{"formula": "shorted capacitor of monoclinic (P21/c) ZrO2 (001) between Ni(001) electrodes", "case": "8 cation planes thick, clamped to the polar phase's lattice, twofold axis a along the polar phase's long axis, fcc Ni strained to fit the film, abrupt single-domain model, at the narrower of its two interfaces", "xc": "r²SCAN+rVV10", "remark": "not checked against measurements", "areal density of O(film)–Ni(electrode) contacts [per nm²]": 11.3, "shortest distance from a film oxygen atom to an electrode nickel atom [Å]": 1.92, "⟨d⟩ of O(film)–Ni(electrode) contacts [Å]": 1.96, "areal density of Zr(film)–Ni(electrode) contacts [per nm²]": 30.0, "shortest distance from a film zirconium atom to an electrode nickel atom [Å]": 2.60, "⟨d⟩ of Zr(film)–Ni(electrode) contacts [Å]": 3.20}